Computed values

[DFT (r2SCAN)] RuGaO4 (1 1 -1) (space group #14), terminated by O over GaRuO2: direction-averaged surface stress (tensile positive) = 1.4 N/m